{"compound": "a-InGaZnO₄ (cooling rate 3 K/ps)", "system": "H atom (neighbours Zn at 1.52 Å (which has 3 O), Zn at 2.11 Å (4 O); nearest O at 2.14 and 2.54 Å) at an O vacancy with one H 2.8 Å away (charge 0; as H on metal; the missing O was bonded to 1 Ga and 3 Zn; the metals nearest to the vacant site are Zn at 1.9 Å, In at 2.2 Å, Zn at 2.6 Å, Zn at 2.7 Å and Zn at 3.1 Å)", "method": "DFT (r2SCAN)", "remark": "a learned potential made the glass; it may ionize in a larger cell; this form is never the stable one in HSE06", "s-like net spin within the atom's PAW radius [electrons]": 0.011}